* Ge<sub>3</sub>Sn<sub>3</sub>Se<sub>5</sub>Te [C2/m]: r²SCAN avg. NN distance at the Ge site (6 neighbors) 2.946 angstrom
* Hf<sub>2</sub>ZrGeO<sub>8</sub> [C2/m]: r²SCAN avg. NN distance at the Ge site (6 neighbors) 1.928 angstrom